When Li3Ho3ZrS8 (R-3m) is calculated with r2SCAN, the valence-band hole effective mass within the ab plane is 2.3 m_0 and the hole effective mass along [001] is 0.50 m_0.

We ran r²SCAN+rVV10 on Cs2AgHCl6 (P42/mnm) and found that its number of electrons in occupied 3p states per Cl atom is 5.5 and its mean energy of the filled chlorine 3p states measured from the valence band edge is -1.45 eV.

We ran r2SCAN on Cs2Ba2(CO3)3 (I213) and found that its average Bader volume of Cs is 34.8 Å3, its average Bader volume of Ba is 24.6 Å3, its average Bader volume of C is 3.1 Å3 and its average Bader volume of O is 16.7 Å3.

When SrSb2F12 (P-1) is calculated with GW (G0W0@r²SCAN), the computed minimum direct band gap is 9.73 eV, the Z_VBM is 0.80, the spectral weight of the quasiparticle peak at the CBM is 0.87, the computed band gap including spin-orbit coupling is 9.73 eV and the computed min. direct gap (incl. SOC) is 9.73 eV.

When Na2CuHgF6 (P21/c) is calculated with r²SCAN+U, the energy above the hull (EAH) is 29 meV per atom, the ρ_calc is 5.27 g/cm3 and the ΔHf (incl. SOC) is -2.234 eV/atom.

When K3NaMg2Cl8 (P-3m1) is calculated with r²SCAN+rVV10, the energy separation ΔE to the next valence band is 0.03 eV.

When Sc5RhPt4 (P4/mmm) is calculated with r2SCAN, the Drude plasma frequency is 6.19 eV, the Fermi-surface rms average of vF is 7.06 ×10⁵ m/s, the interconnect figure of merit ρλ is 9.59 ×10⁻¹⁶ Ω m², the smallest principal plasma frequency is 5.62 eV, the maximum Drude plasma frequency is 6.45 eV and the product of resistivity and electron mean free path along the most favourable axis is 8.80 ×10⁻¹⁶ Ω m².

We ran r2SCAN on PdZr3S6 (R-3) and found that its number of electrons in occupied 4d states per Pd atom is 9.1, its barycentre of the filled part of the Pd 4d band referenced to the Fermi energy is -2.41 eV, its number of electrons in occupied 4d states per Zr atom is 2.7, its number of electrons in occupied 3p states per S atom is 4.6 and its barycentre of the filled part of the S 3p band referenced to the Fermi energy is -3.88 eV.

We ran r²SCAN+U on Sr2NiOsO6 (R-3) and found that its magnetic polarization J is 0.38 T and its spin polarization P at the Fermi energy is 100 %.

We ran r2SCAN on ZrCuIn2 (P4/mmm) and found that its compression modulus is 102 GPa.

When ErRhGe (Pnma) is calculated with r2SCAN, the average interband ε₂ between 800 and 2500 nm is 28.

When Ba4Mg3Zn (P4/mmm) is calculated with r2SCAN, the ħω_p (intraband, unscreened) is 3.75 eV, the unscreened plasma energy (minimum over polarisation directions) is 3.42 eV, the first (lowest) plasmon energy is 7.82 eV, the LSPR quality factor −ε′/ε″ (λ = 633 nm) is 0.16, the solar-weighted absorptance of an optically thick sample is 41 % and the luminous transmittance T_lum for a 10 nm thin film is 35 %.

When Sn3AsS6 (P21/m) is calculated with r²SCAN+rVV10, the dNN(As–S) is 2.30 Å and the dNN(Sn–S) is 2.53 Å.

We ran r2SCAN on SrIr2Sn2 (P4/nmm) and found that its ħω_p (intraband, unscreened) is 3.61 eV, its unscreened plasma energy (minimum over polarisation directions) is 2.13 eV, its first (lowest) plasmon energy is 12.61 eV, its LSPR quality factor −ε′/ε″ (λ = 633 nm) is 0.31, its solar-weighted absorptance of an optically thick sample is 40 % and its luminous transmittance T_lum for a 10 nm thin film is 32 %.

We ran r²SCAN shifted to the HSE06 gap + spin-orbit coupling on RbPbInCl4 (I4mm) and found that its static index of refraction (electronic only) is 1.93, its optical dielectric constant is 3.73, its RI at 589 nm is 2.07, its Δn (long-wavelength limit) is 0.010, its birefringence at 589 nm is 0.052 and its lowest photon energy with direct absorption coefficient α_dir ≥ 1 μm⁻¹ is 2.48 eV.

When C16H20CoO10 (P-1) is calculated with r²SCAN+rVV10, the energy above the hull (EAH) is 157 meV per atom, the atomization energy per atom is 4.85 eV/atom and the ρ_calc is 1.81 g/cm3.

We ran HSE06 on HfZr2Ni2Pd2As4 (Pm) and found that its computed band gap is 0.00 eV.

When LaY2Pt (Pnma) is calculated with r2SCAN, the average partial charge on lanthanum by Bader partitioning is 0.84 e, the average partial charge on yttrium by Bader partitioning is 0.96 e and the average partial charge on platinum by Bader partitioning is -2.75 e.

When Y2CuAl2 (C2/m) is calculated with r2SCAN, the elastic constant C46 is 0.1 GPa.

We ran r2SCAN on CsZnF4 (C2/c) and found that its absolute value of eQV_zz/h at the zinc nucleus is 7.23 MHz and its highest NQR transition frequency for Zn is 2.06 MHz.

We ran r²SCAN+rVV10 on Li2BaGeTe4 (I-42m) and found that its average Bader volume of Li is 4.4 Å3, its average Bader volume of Ba is 28.8 Å3, its average Bader volume of Ge is 19.1 Å3 and its average Bader volume of Te is 49.2 Å3.

We ran r²SCAN+rVV10 on Ag2HfTe3 (P21/m) and found that its shear modulus G is 14.5 GPa, its Young modulus is 36.3 GPa, its Poisson's ratio (μ) is 0.25, its ρ_calc is 7.57 g/cm3, its bulk modulus −V(∂P/∂V) is 21.1 GPa and its universal elastic anisotropy index is 2.1.

We ran r2SCAN on K2Se5S4 (P1) and found that its r2SCAN band gap before spin-orbit correction is 1.18 eV.

When chalcopyrite copper gallium telluride is calculated with r²SCAN+rVV10, the average Bader volume of Cu is 16.8 Å3, the average Bader volume of Ga is 18.1 Å3 and the average Bader volume of Te is 36.3 Å3.

We ran r2SCAN on MgPdCuAu (F-43m) and found that its average Bader volume of Mg is 5.2 Å3, its average Bader volume of Pd is 19.7 Å3, its average Bader volume of Cu is 12.2 Å3 and its average Bader volume of Au is 22.8 Å3.

We ran r2SCAN on LuMnSi (Pnma) and found that its spectral reflectance R(λ) at 450 nm is 48 %, its spectral reflectance R(λ) at 550 nm is 45 %, its spectral reflectance R(λ) at 633 nm is 46 % and its spectral reflectance R(λ) at 650 nm is 48 %.

When SrV2TeO8 (C2/m) is calculated with r2SCAN, the elastic constant C46 is -8.0 GPa.

We ran r2SCAN on YCuGa2 (Cmcm) and found that its number of electrons in occupied 4p states per Ga atom is 2.4 and its barycentre of the filled part of the Ga 4p band referenced to the Fermi energy is -3.15 eV.

When Ba5PtAu2O (Cmc21) is calculated with r2SCAN, the elastic constant C44 is 6.4 GPa, the elastic constant C55 is 15.9 GPa and the elastic constant C66 is 12.6 GPa.

When Sc3TiIn4 (P4/mmm) is calculated with r2SCAN, the electric field gradient Vzz at Ti is 0.10 ×10²¹ V/m², the electric field gradient asymmetry η at the titanium nucleus is 0.00, the absolute value of eQV_zz/h at the titanium nucleus is 0.623 MHz and the highest NQR transition frequency for Ti is 0.133 MHz.

When ZnGaSn2 (P4/mmm) is calculated with r2SCAN, the hyperbolic spectral bandwidth Δ(ħω) is 0.00 eV and the average interband ε₂ between 800 and 2500 nm is 62.

When the 193Ir nuclear gamma resonance (NGR) spectrum of La4RuIr (C2/c) is calculated with r2SCAN, the δIS (Ir, rel. to Ir metal) is 3.42 mm/s.